Calculated properties

[LAK on r2SCAN geometries] a-In–Ga–Zn–O with cation ratio In:Ga:Zn = 4:2:3, O atom (bonded to 4 In; 3.93 Å from the defect) at an O vacancy (charge 0; the missing O was bonded to 1 In, 1 Ga and 2 Zn; nearest metals Ga at 1.5 Å, Zn at 1.7 Å, Zn at 2.1 Å, In at 2.4 Å and Zn at 3.4 Å) (remark: such values missed their lab check; a learned potential made the glass): ¹⁷O NMR quadrupolar coupling parameter C_Q = 2.25 MHz
[LAK on r2SCAN geometries] amorphous Ga-Zn-O with Ga:Zn = 1:2, O atom (bonded to 1 Ga and 3 Zn; to 1 Ga and 2 Zn without the defect; 2.42 Å from the defect) at an O vacancy (charge +2; the missing O was bonded to 2 Ga and 2 Zn; nearest metals Zn at 2.1 Å, Ga at 2.2 Å, Ga at 2.5 Å, Zn at 2.6 Å and Zn at 3.1 Å) (remark: such values missed their lab check; a learned potential made the glass; includes a lasting rearrangement of the glass): ¹⁷O NMR quadrupolar coupling parameter C_Q = -2.49 MHz
[DFT (r2SCAN)] molybdenum hemicarbide (Mo2C) (No. 60), N trapped at a vacancy of Mo, N next to 5 Mo, host C displaced off the lattice sites, including the vacancy's formation, N taken from N2 gas, removed Mo referred to the pure element (remark: not checked against measurements): energy of solution ΔE_sol (ZPE not included) = 2.13 eV, solution energy E_sol including zero-point energy = 2.15 eV
[DD-r2SCAN] indium gallium zinc oxide (InGaZnO4) (No. 10), V_In-Si_Ga pair, with its cations ordered, on the In site with 6 O neighbours at a mean 2.19 Å, net spin 2 μB at charge +2 and 1 μB at charge +1 (remark: the same atoms are lower as another defect; such barriers missed their lab check, and real ones can be far lower): ΔEb for e⁻ capture (Marcus), initial charge state +2 = 0.55 eV, classical barrier to hole trapping by the defect in charge state +1, from configuration-coordinate curves = 0.00 eV, Marcus hole-capture barrier, q = +1 = 0.00 eV
[RPBE//rev-vdW-DF2] H2O(ads) on Ru(0001) (1.9 CH3C5H4/nm² preadsorbed), 1.59 nm² cell (remark: the same calculation in rev-vdW-DF2 missed its lab check on clean surfaces): adsorption energy (negative values indicate binding) = -0.05 eV
[detailed balance with unit sticking on RPBE//rev-vdW-DF2] CH3NCH2 on the Al-terminated (10-11) surface of Ni2Al3 (remark: the same calculation in rev-vdW-DF2 missed its lab check on binding energies): log10(k_des/s⁻¹) at 200 °C = -0.1, log10(k_des/s⁻¹) at 300 °C = 3.0, log10(k_des/s⁻¹) at 400 °C = 5.2
[r2SCAN+rVV10] clean NiSi(010) slab (Miller indices referred to the Pnma cell with b shortest), W atom (in Cl4W; bonded to 4 Cl, and to Si and Ni of the surface) of reacted WCl5 (split into Cl4W (on Ni and Si) and Cl (on Si)), coverage 0.89 per nm² (remark: the thin slab distorts; the surface is metastable, as it has a lower form; other products may be lower): smallest bond length d(W–Cl) = 2.27 Å, length of the longest tungsten–chlorine bond = 2.61 Å, d(W–Si_surf) = 2.40 Å, d(W–Ni_surf) = 2.83 Å, z − z(top heavy atom of the adsorbate-free surface) = 2.4 Å
[rev-vdW-DF2] NH* + O* → OH* + N* step on the Al-terminated (100) facet of NiAl: stretched N-H bond length in the TS geometry (bond breaking) = 1.75 Å, H–O distance in the transition state, forming bond = 1.01 Å, absolute value of the transition-state imaginary frequency, frozen slab = 116 cm^-1, net charge on the adsorbate at the saddle point (Bader partitioning) = -2.95 e, zero-point vibrational energy correction to the forward reaction barrier = -0.02 eV
[r2SCAN+rVV10] antipolar orthorhombic (Pbca) Hf0.5Zr0.5O2 with Sr on 3.12% of the cation sites and compensating vacancies on 1.56% of the O sites, clamped to the polar phase's (001) plane at -3% biaxial strain, in its own lowest orientation, one quasi-random Zr16Hf15SrO63 cell: effective coordination number of strontium = 6.2, mean bond distance of Sr to its bonded neighbours = 2.446 Å, effective coordination number of hafnium = 6.7, mean bond distance of Hf to its bonded neighbours = 2.121 Å, effective coordination number of zirconium = 6.7, mean bond distance of Zr to its bonded neighbours = 2.139 Å
[DFT (PBEsol)] W at the Σ27 (115)[1-10] symmetric tilt grain boundary in fcc Cu, one solute atom per 1.00 nm² (remark: only its sign in r2SCAN was checked against measurements): ΔW_sep per solute atom (Rice-Wang), solute at the most stable site of either fracture surface, negative for embrittlement = 0.19 eV
[DFT (r2SCAN)] CoSi2 (Fm-3m), free-standing 1.24 nm thick (100) film, 9 atomic layers, both faces Si-terminated, with 7.1 O atoms/nm² adsorbed in an ordered layer on the top face, 300 K, current along [001] (remark: not checked against measurements; magnetic here, unlike the bulk, perhaps spuriously): width-normalised Sharvin conductance GSh/W = 8.98 G₀/nm, ballistic conductance normalised to cross-sectional area = 0.561 ×10¹⁵ S/m², ballistic conductance per area normalized to the bulk value = 0.708, bulk-normalized conductivity (CRTA, same τ as bulk) = 0.507, relative contribution of the majority spin channel to the total ballistic conductance = 52 %, ballistic conductance relative to the clean film along the same crystal direction = 0.610
[DFT (r2SCAN)] Al3Ru2 (No. 139), Be_Al center, the lowest of the inequivalent sites: net Bader charge of beryllium = 1.45 e, local magnetic moment on Be = 0 μ_B, defect relaxation volume = -5.0 Å³, shortest Be-Ru interatomic distance = 2.39 Å, shortest Be-Al interatomic distance = 2.59 Å
[r2SCAN with half a core hole] a-In–Ga–Zn–O with cation ratio In:Ga:Zn = 1:1:2, O atom (neighbours Zn at 1.89 Å (which has 4 O), In at 2.12 Å (6 O), In at 2.13 Å (6 O)), defect-free, quenched sample 8, 1 eV broadening, energy scale calibrated to ZnO's measured peak (remark: not checked against measurements; a learned potential made the glass): O K-edge σ_abs at peak 1 of 4 = 0.76 Mb, O K-edge XAS intensity at the top of peak 2 of 4 (as a cross section) = 0.90 Mb, O K-edge NEXAFS cross section at the 3rd of 4 maxima = 0.84 Mb, O K-edge XAS intensity at the top of peak 4 of 4 (as a cross section) = 0.55 Mb
[RPBE on rescaled r2SCAN geometries] single Ar atom inserted into amorphous WN, in one cell, at the most stable site, with nearby atoms N 2.53, N 2.57, W 2.65, N 2.73, N 2.75, W 2.82, N 2.90, W 3.25 Å away, without zero-point energy (remark: not checked against measurements; a learned potential made the glass): minimum solution energy per Ar atom, referenced to gaseous Ar = 4.28 eV
[r2SCAN + transition-state theory] H_i defect in amorphous In-Si oxide, cation ratio In:Si = 5:1, mean over samples (remark: a learned potential made the glass; the activation energy is too high, to judge by measurements on In-Ga-Zn oxides): log₁₀(D / cm² s⁻¹) in charge state +1 at 100 °C = -19.0, log₁₀(D / cm² s⁻¹) in charge state +1 at 200 °C = -15.3, log₁₀(D / cm² s⁻¹) in charge state +1 at 300 °C = -12.9, log₁₀(D / cm² s⁻¹) in charge state +1 at 400 °C = -11.2
[harmonic transition-state theory on optB88-vdW//rev-vdW-DF2] reaction MoCp(CO)(NO)* → Mo(CO)(NO)* + (Cp)* on Mo(111) (remark: the same calculation in rev-vdW-DF2 missed its lab check on barriers; DFT didn't follow the whole path): log10(k1/s⁻¹), forward step, T = 200 °C = 1.3, log10(k1/s⁻¹), forward step, T = 300 °C = 3.4, log10(k1/s⁻¹), forward step, T = 400 °C = 4.8, common logarithm of the rate constant of the back reaction in s⁻¹ per site, at 300 °C and unit coverages = 2.3
[RPBE ΔSCF on r2SCAN+rVV10 geometries] TiN(111), with a full layer of NH in the places of the next N, Cl atom (bonded to Hf; accepting 2 H bonds from N; one of 4 alike) of intact adsorbed HfCl4, coverage 1.08 per nm² (remark: not checked against measurements; an idealized termination): Cl 2p3/2 binding energy shift relative to Cl bonded to Hf in gas-phase HfCl4 (work function of the adsorbate-free surface added) = -5.61 eV
[hybrid DFT (HSE06)] Ge dangling bond backed by Si_2Ge, with added F, in the interface region of SiO2 on a strain-relaxed Si0.75Ge0.25(001) substrate, 0.9 Å into the Si0.75Ge0.25 from interface 1 (remark: one site in one model; the site was built around H, so may be tight; a lower structure may be missing; not checked against measurements): E_bind(F) referenced to F interstitial 7.1 Å deep in Si0.75Ge0.25, EF at valence-band maximum of Si0.75Ge0.25, positive for binding = 1.73 eV, F binding energy, interstitial reference 7.1 Å into the Si0.75Ge0.25 (positive = bound), EF at the Si0.75Ge0.25 midgap = 2.22 eV, E_bind(F) w.r.t. F_i 7.1 Å into Si0.75Ge0.25, positive if bound, EF at CBM(Si0.75Ge0.25) = 1.48 eV
[DFT (r2SCAN)] interstitial H in amorphous In-W oxide (In:W = 14:1), charge +1, as a hydroxyl whose O is bonded to In at 2.12 Å, In at 2.22 Å, In at 2.41 Å, with the next O 1.79 Å from H (remark: a learned potential made the glass; this method's wavenumbers just missed their lab check): O-H stretching frequency in the harmonic approximation = 3379 cm^-1, O-H bond length = 0.984 Å, q_Bader(H) = 0.61 e
[HISS] V_Ge near the HfO2/Ge(001) interface, 1.8 Å into the Ge from interface 1, the upper (001) face of Ge against HfO2, at a site bonded to 4 Ge (remark: one site in one model; one charge is only metastable; the defect moves or rebonds away from this site; includes a wider rearrangement of the stack; not converged with the cell's size; the same calculation in HSE06 missed its lab check): E(+2/+1) − EV, with EV of Ge = 1.41 eV, E(+2/-2) − EV, with EV of Ge = 1.17 eV
[ωB97M-V/C-PCM//B3LYP-D4] aqueous cleavage of the Si-Ge bond of SiH2-Ge on an edge of a ten-atom cage cut from silicon and capped with H, as on a (100) face, with Si elsewhere (a cluster model of SiGe) by water, 3 further explicit waters, in pure water, direct path with no adduct (remark: this method missed its lab check; ωB97M-V's barriers for Ge and SiGe are far above those from measured etch rates): Gibbs energy of activation at 25 °C taken as the largest increase from the reactants or any preceding minimum = 111.5 kJ/mol, log10 k (Eyring, per bond, k in s⁻¹, 25 °C, pure water) = -6.7
[hybrid DFT (HSE06)] near-interface N_C in SiO2/4H-SiC (polar faces), 3.9 Å into the 4H-SiC from interface 1, the Si face, (0001), of 4H-SiC against SiO2 (remark: one site in one model; one charge is only metastable; this method missed its lab check): trap energy ET − EV for the +1/0 transition, with EV of 4H-SiC = 3.29 eV, trap energy ET − EV for the +1/-1 transition, with EV of 4H-SiC = 3.18 eV
[r2SCAN+rVV10//rev-vdW-DF2] the reaction Mo(NH2)(PF3)* → Mo(NH2)* + PF3* on Mo/N-terminated β-Mo2N(001) (remark: the same calculation in rev-vdW-DF2 missed its lab check; further bonds break past the saddle; the top lies below the separated reactants or products): ETS − EIS, with the adsorbed reactant as initial state = 0.32 eV
[optB88-vdW//rev-vdW-DF2] CH3N(C)CH2CH(CH3)O* → CH3N(C)CH2C(CH3)O* + H* on Ni(111) (remark: the same calculation in rev-vdW-DF2 missed its lab check): ETS − EIS, with the adsorbed reactant as initial state = 1.14 eV